gaseous Cr(hmds)2(tmeda), from the C2/c crystal, 4 f.u. per primitive cell
functional: r2SCAN on an unrelaxed geometry taken from a crystal
relative energy of the S = 1 state with respect to the S = 2 state: 107 kJ/mol
relative energy of the S = 0 state with respect to the S = 2 state: 324 kJ/mol